α-Al₂O₃ (0001) (hydroxylated, bridging OH: 15.3 nm⁻²), surface Al atom (bonded to 5 O, and to N of the adsorbate; 1.2 Å below the adsorbate-free surface's top heavy atom) beside the adsorbed product of the step OH* + aniline → NHPh* + H2O, coverage = 0.73/nm2 by r²SCAN+rVV10 (remark: the product may have lower forms) -> shortest bond length Al-O 1.89 Å, longest bond length Al-O 1.93 Å, bond length Al-N (to the adsorbate) 2.10 Å